First-principles data

When hexagonal NbHTe₂ (space group P6₃/mmc) is calculated with r2SCAN+rVV10, the bulk modulus B is 41 GPa.